[r2SCAN+rVV10 with HSE06 band edges] hexagonal TaB2(10-11) contact on wolframite-type InNbO4(110) (remark: this method failed a lab check: a barrier's change between two metals on one substrate): electron injection barrier = 0.91 eV, hole injection barrier = 3.96 eV